compound & symmetry & functional & remark & result & expt. \\
\hline
ordered CuBr1.5Cl0.5 & No. 1 & optB86b-vdW & - & maximum on-site magnetic moment 0.34 μ_B; magnetization 0.00 T; min(E_non-FM) − E_FM -27 meV per magnetic atom & - \\
HgFeF5 & Immm & r²SCAN & - & maximum on-site magnetic moment 3.97 μ_B; magnetization 0.00 T; min(E_non-FM) − E_FM -83 meV per magnetic atom & - \\
LiCrS2 & No. 227 & r2SCAN+rVV10 & - & maximum on-site magnetic moment 2.79 μ_B; magnetization 0.56 T; min(E_non-FM) − E_FM 2 meV per magnetic atom & LiCrS2 (P-3m1): ordered moment = 2.26 μB (for Cr, powder neutron diffraction) \\
Rb2CaTiF6 & No. 225 & r²SCAN & - & maximum on-site magnetic moment 1.39 μ_B; magnetization 0.14 T; min(E_non-FM) − E_FM 0.0 meV per magnetic atom & - \\
U4B15 & No. 38 & PBE & - & maximum on-site magnetic moment 1.19 μ_B; magnetization 0.00 T; abs((N_↑ − N_↓)/(N_↑ + N_↓)) at E_F 0.0 % & - \\
Fe2SiP & No. 31 & r²SCAN & - & maximum on-site magnetic moment 1.25 μ_B; magnetization 0.00 T; abs((N_↑ − N_↓)/(N_↑ + N_↓)) at E_F 0.0 %; min(E_non-FM) − E_FM -14 meV per magnetic atom & - \\
Fe3MoO6 & No. 2 & r2SCAN+U & - & maximum on-site magnetic moment 3.88 μ_B; magnetization 0.22 T; min(E_non-FM) − E_FM -158 meV per magnetic atom & - \\
CeCo2B2N & No. 139 & r²SCAN & - & maximum on-site magnetic moment 0.58 μ_B; magnetization 0.13 T; abs((N_↑ − N_↓)/(N_↑ + N_↓)) at E_F 63 %; min(E_non-FM) − E_FM 17 meV per magnetic atom & - \\
cubic LaCoO3 & Pm-3m & r²SCAN & - & maximum on-site magnetic moment 1.78 μ_B; magnetization 0.42 T & LaCoO3 (phase not stated): saturation moment per atom = 0.12 μB (10 K, tensile-strained epitaxial film on LSAT(110), magnetization curve) \\
CdMnI4 & No. 12 & r2SCAN+rVV10 & - & maximum on-site magnetic moment 4.56 μ_B; magnetization 0.00 T; min(E_non-FM) − E_FM -3 meV per magnetic atom & - \\
Mn2SnF12 & No. 148 & r2SCAN+U & the magnetic order is undecided & maximum on-site magnetic moment 2.35 μ_B; magnetization 0.35 T; min(E_non-FM) − E_FM 0.0 meV per magnetic atom & - \\
niobium triiodide & No. 193 & HSE06 & - & maximum on-site magnetic moment 1.24 μ_B; magnetization 0.00 T & - \\
Mn3Pt4 & No. 139 & PBE & - & maximum on-site magnetic moment 3.67 μ_B; magnetization 0.00 T; abs((N_↑ − N_↓)/(N_↑ + N_↓)) at E_F 0.0 %; min(E_non-FM) − E_FM -316 meV per magnetic atom & - \\
LiWF6 & P-1 & r2SCAN+U & the magnetic order is undecided & maximum on-site magnetic moment 0.45 μ_B; magnetization 0.11 T; min(E_non-FM) − E_FM 0.0 meV per magnetic atom & - \\
BiCuO3 & No. 161 & r²SCAN & - & maximum on-site magnetic moment 0.75 μ_B; magnetization 0.00 T; min(E_non-FM) − E_FM -116 meV per magnetic atom & - \\
Y4CuCo3O12 & No. 2 & r2SCAN+U & - & maximum on-site magnetic moment 0.94 μ_B; magnetization 0.11 T; min(E_non-FM) − E_FM 44 meV per magnetic atom & - \\